crystal, case, method, remark, result
amorphous In-Ga-Zn oxide (In:Ga:Zn = 1:4:1), "O atom (bonded to 1 In, 1 Ga and 1 Zn; 3.26 Å from the defect) at an O vacancy holding two H (charge +2; as one H on metal and a hydroxyl; the missing O was bonded to 1 In, 1 Ga and 1 Zn; nearest metals Ga at 2.1 Å, Zn at 2.2 Å, In at 2.7 Å, Ga at 2.8 Å and Zn at 3.1 Å)", HSE06 on r2SCAN geometries, such values missed their lab check; a learned potential made the glass, ¹⁷O QCC (C_Q) 5.24 MHz
non-crystalline In-Ga oxide of metal composition In:Ga = 1:5, "O atom (bonded to 3 Ga at 1.86 to 1.91 Å), pristine, quenched model 3", DFT-r2SCAN, such values missed their lab check; a learned potential made the glass, ¹⁷O QCC (C_Q) 6.80 MHz; EFG tensor asymmetry 0.12
a-In–Ga–Zn–O with cation ratio In:Ga:Zn = 1:3:2, "O atom (bonded to 1 In and 2 Ga; 3.55 Å from the defect) at an O vacancy (charge +2; the missing O was bonded to 3 Ga; nearest metals Ga at 1.9 Å, Ga at 2.1 Å, Ga at 2.4 Å, Ga at 3.3 Å and Ga at 3.3 Å)", DFT-r2SCAN, such values missed their lab check; a learned potential made the glass; includes a lasting rearrangement of the glass, ¹⁷O QCC (C_Q) 5.03 MHz; EFG tensor asymmetry 0.62
a-In–Ga–Zn–O with cation ratio In:Ga:Zn = 3:1:1, "O atom (bonded to 2 In and 1 Ga at 1.82 to 2.20 Å), pristine, quenched model 6", HSE06 on r2SCAN geometries, such values missed their lab check; a learned potential made the glass, ¹⁷O QCC (C_Q) 5.08 MHz
non-crystalline In-Ga oxide of metal composition In:Ga = 2:1, "O atom (bonded to 3 In and 1 Ga; 2.90 Å from the defect) at an O vacancy holding two H (charge 0; as two H on metals; the missing O was bonded to 1 In and 2 Ga; nearest metals Ga at 2.0 Å, Ga at 2.1 Å, In at 2.4 Å, In at 2.9 Å and Ga at 3.6 Å)", HSE06 on r2SCAN geometries, "such values missed their lab check; a learned potential made the glass; the sign means little, as η is near 1", ¹⁷O QCC (C_Q) 3.44 MHz
non-crystalline Ga-Zn oxide of metal composition Ga:Zn = 5:1, "O atom (bonded to 3 Ga and 1 Zn; 3.32 Å from the defect) at interstitial H (charge -1; as a hydroxyl; nearest metals Ga at 2.4 Å, Zn at 2.5 Å, Zn at 2.5 Å, Ga at 2.6 Å and Ga at 2.7 Å)", HSE06 on r2SCAN geometries, such values missed their lab check; a learned potential made the glass; metals trap two of the electrons; includes a lasting rearrangement of the glass, ¹⁷O QCC (C_Q) -3.78 MHz
non-crystalline Ga-Zn oxide of metal composition Ga:Zn = 1:5, "O atom (bonded to 4 Zn at 1.90 to 1.99 Å), pristine, quenched model 7", DFT-r2SCAN, such values missed their lab check; a learned potential made the glass, ¹⁷O QCC (C_Q) 2.41 MHz; EFG tensor asymmetry 0.78
a-In–Ga–Zn–O with cation ratio In:Ga:Zn = 5:1:6, "O atom (bonded to 4 Zn; 2.57 Å from the defect) at an O vacancy holding one H (charge -1; as H on metal; the missing O was bonded to 2 In and 2 Zn; nearest metals Zn at 2.0 Å, In at 2.0 Å, Zn at 2.2 Å, In at 2.4 Å and Zn at 3.1 Å)", HSE06 on r2SCAN geometries, "such values missed their lab check; a learned potential made the glass; it may ionize in a larger cell; metals trap two of the electrons, and in HSE06 such forms are almost never as stable as charge +1", ¹⁷O QCC (C_Q) -2.32 MHz
a-In–Ga–Zn–O with cation ratio In:Ga:Zn = 4:1:1, "O atom (bonded to 3 In and 1 Zn; 3.33 Å from the defect) at an O vacancy with one H 3.5 Å away (charge -1; as H on metal; the missing O was bonded to 2 In and 1 Ga; the metals nearest to the vacant site are In at 1.7 Å, In at 1.8 Å, In at 2.1 Å, In at 3.0 Å and In at 3.6 Å)", DFT-r2SCAN, "such values missed their lab check; a learned potential made the glass; it may ionize in a larger cell; metals trap two of the electrons, and in HSE06 such forms are almost never as stable as charge +1", ¹⁷O QCC (C_Q) 3.08 MHz; EFG tensor asymmetry 0.38
amorphous In-Ga-Zn oxide (In:Ga:Zn = 10:1:1), "O atom (bonded to 3 In; 3.32 Å from the defect) at an O vacancy (charge +2; the missing O was bonded to 2 In and 1 Zn; nearest metals Zn at 1.9 Å, In at 2.2 Å, In at 2.3 Å, In at 3.2 Å and In at 3.5 Å)", LAK on r2SCAN geometries, such values missed their lab check; a learned potential made the glass, ¹⁷O QCC (C_Q) 2.55 MHz
a-In–Ga–Zn–O with cation ratio In:Ga:Zn = 2:3:1, "O atom (neighbours Ga at 1.86 Å (which has 5 O), Zn at 2.03 Å (5 O), In at 2.10 Å (6 O); 2.85 Å from the defect) at interstitial H (charge -1; as H on metal; nearest metals Zn at 1.7 Å, Zn at 2.0 Å, In at 2.4 Å, In at 2.8 Å and Ga at 3.6 Å)", LAK on r2SCAN geometries, such values missed their lab check; a learned potential made the glass; usually not the lowest form at this charge; includes a lasting rearrangement of the glass, ¹⁷O QCC (C_Q) 4.33 MHz; EFG tensor asymmetry 0.40
a-In–Ga–Zn–O with cation ratio In:Ga:Zn = 3:2:1, "O atom (bonded to 1 In and 2 Ga; to 2 In and 2 Ga without the defect; 2.87 Å from the defect) at an O vacancy with one H 6.8 Å away (charge +1; as H on metal; the missing O was bonded to 2 In, 1 Ga and 1 Zn; the metals nearest to the vacant site are Zn at 1.9 Å, In at 1.9 Å, Ga at 2.3 Å, In at 2.5 Å and In at 3.4 Å)", LAK on r2SCAN geometries, such values missed their lab check; a learned potential made the glass; includes a lasting rearrangement of the glass, ¹⁷O QCC (C_Q) 4.23 MHz
a-In–Ga–Zn–O with cation ratio In:Ga:Zn = 1:1:4, "O atom (bonded to 1 In and 3 Zn; to 1 In and 2 Zn without the defect; 2.68 Å from the defect) at interstitial H (charge -1; as H on metal; nearest metals Zn at 1.9 Å, In at 1.9 Å, Zn at 2.2 Å, Zn at 2.5 Å and Zn at 3.2 Å)", DFT-r2SCAN, such values missed their lab check; a learned potential made the glass; usually not the lowest form at this charge; includes a lasting rearrangement of the glass, ¹⁷O QCC (C_Q) -2.39 MHz; EFG tensor asymmetry 0.17
Ga₂O₃ in the amorphous state, "O atom (bonded to 3 Ga; 3.12 Å from the defect) at an O vacancy (charge +2; the missing O was bonded to 3 Ga; nearest metals Ga at 2.1 Å, Ga at 2.2 Å, Ga at 3.0 Å, Ga at 3.1 Å and Ga at 3.3 Å)", DFT-r2SCAN, "such values missed their lab check; a learned potential made the glass; the sign means little, as η is near 1", ¹⁷O QCC (C_Q) 4.69 MHz; EFG tensor asymmetry 1
non-crystalline In-Ga oxide of metal composition In:Ga = 1:2, "O atom (bonded to 1 In and 2 Ga; 3.77 Å from the defect) at interstitial H (charge -1; as H on metal; nearest metals In at 1.8 Å, In at 2.0 Å, Ga at 2.7 Å, Ga at 2.9 Å and Ga at 3.0 Å)", DFT-r2SCAN, such values missed their lab check; a learned potential made the glass; usually not the lowest form at this charge, ¹⁷O QCC (C_Q) 5.35 MHz; EFG tensor asymmetry 0.43
a-In–Ga–Zn–O with cation ratio In:Ga:Zn = 5:1:3, "O atom (bonded to 1 In and 2 Zn; 2.78 Å from the defect) at two interstitial H from a split H2 (charge 0; as one H on metal and a hydroxyl; the metals nearest to either H are Zn at 1.7 Å, Zn at 2.0 Å, In at 2.5 Å, In at 2.6 Å and In at 2.6 Å)", DFT-r2SCAN, such values missed their lab check; a learned potential made the glass, ¹⁷O QCC (C_Q) 3.53 MHz; EFG tensor asymmetry 0.42